MFM capacitor at V = 0 (film: Pca21 ZrO$_2$ (001), both electrodes: Mo (110)), 8 cation planes thick, bcc Mo strained to fit the film, abrupt single-domain model, polarization counted from cubic fluorite, with 1/2 F added for each outermost cation at its top interface, polarized toward the top interface, planes counted from the interface that the polarization points away from
functional: r2SCAN+rVV10
remark: not checked against measurements
density of states at the Fermi level in cation plane 7: 0.0053 per eV per cation
density of states at the Fermi level in cation plane 8: 0.11 per eV per cation

MFM capacitor at V = 0 (film: Pca21 Hf$_{0.5}$Zr$_{0.5}$O$_2$ (001), both electrodes: Mo (110)), 8 cation planes thick, ordered alloy, bcc Mo strained to fit the film, abrupt single-domain model, polarization counted from cubic fluorite, polarized from bottom to top, with one added O atom in the top electrode, one per 79 Å², neutral cell, planes counted from the interface that the polarization points away from
functional: r2SCAN+rVV10
remark: not checked against measurements
density of states at the Fermi level in cation plane 7: 0.0079 per eV per cation
density of states at the Fermi level in cation plane 8: 0.16 per eV per cation

ferroelectric t-PbTiO$_3$(001) (P4mm) between (001)-oriented gold plates with no voltage across them, 17 cation planes thick, ending in PbO, fcc Au strained to fit the film, abrupt single-domain model, planes counted from the interface that the polarization points away from
functional: r2SCAN+rVV10
remark: not checked against measurements; the electrode is strained by up to 5.7%
density of states at the Fermi level in cation plane 7: 3.6e-06 per eV per cation
density of states at the Fermi level in cation plane 8: 4.3e-06 per eV per cation
density of states at the Fermi level in cation plane 9: 8.4e-06 per eV per cation
density of states at the Fermi level in cation plane 10: 2.2e-06 per eV per cation
density of states at the Fermi level in cation plane 11: 6.7e-05 per eV per cation
density of states at the Fermi level in cation plane 12: 6.9e-05 per eV per cation

wurtzite-structured Al$_{0.67}$Sc$_{0.33}$N(0001) thin film with ruthenium (0001) top and bottom electrodes shorted together, 8 cation planes thick, ordered alloy with zigzag chains of the rarer cation, hcp Ru strained to fit the film, abrupt single-domain model, with 1/3 N added for each outermost cation at its top interface, polarized away from the top interface, planes counted from the interface that the polarization points away from
functional: r2SCAN+rVV10
remark: not checked against measurements
density of states at the Fermi level in cation plane 7: 0.013 per eV per cation
density of states at the Fermi level in cation plane 8: 0.049 per eV per cation

a shorted capacitor of polar (Pca21) Hf0.5Zr0.5O2 (001) between Ti-ended TiN(111) electrodes, 8 cation planes thick, ordered alloy, rock-salt TiN strained to fit the film, abrupt single-domain model, polarization counted from cubic fluorite, polarized from bottom to top, with one O vacancy in the outermost layer at the top interface, one per 79 Å², neutral cell, planes counted from the interface that the polarization points away from
functional: r2SCAN+rVV10
remark: not checked against measurements; the film became distorted at an interface
density of states at the Fermi level in cation plane 7: 0.12 per eV per cation